First-principles data

zinc blende ZnSe, point defect I_{Se} by DD-RSH-CAM + a hydrogenic model with r2SCAN's band mass (remark: this method missed its lab check) => (0/+1) defect level above the top of the valence band 3.06 eV, (0/+1) defect level below the bottom of the conduction band 0.02 eV
bixbyite indium sesquioxide, (Mo_{In} + O_{i}) complex, global-minimum configuration found for each charge state by r2SCAN meta-GGA (remark: one charge would lose its carrier to a band; not checked against measurements) => (0/+1) defect level above the top of the valence band 1.81 eV, pressure coefficient of the (+1/0) transition level relative to the valence band maximum -2 meV/GPa, shift per unit pressure of the (+1/0) trap depth measured from the conduction band edge, EC − ET 36 meV/GPa